compound; space group; system; method; density of states within about 0.2 eV of the Fermi energy [states/eV per atom]
hexagonal InSn3; P6_3/mmc; -; HSE06; 0.467
tetragonal MgIr4 (110) surface; I4/m; film 17.2 angstroms in thickness; LDA; 0.811